crystal  case  theory  remark  initial-state contribution to the As 3d core-level shift relative to the mean line position inside defect-free In0.5Ga0.5As [eV]  screening part of ΔBE(As 3d) vs. avg. BE inside defect-free In0.5Ga0.5As [eV]
Al2O3 on (110)-oriented In0.5Ga0.5As  As atom (bonded to 1 Si at 2.42 Å, 1 Ga at 2.49 Å and 1 In at 2.67 Å; bonded to the added Si; 0.6 Å into the In0.5Ga0.5As from the interface) at a Ga dangling bond (backed by three As) with Si in place of the Ga (charge +1; spin moment 1 μB; 1.0 Å into the In0.5Ga0.5As from the interface) in a stack  PBEsol ΔSCF on HSE06 geometries  atoms' shifts narrowly missed their lab check; one small model of the interface; the alloy is an ordered stand-in  0.25  -0.01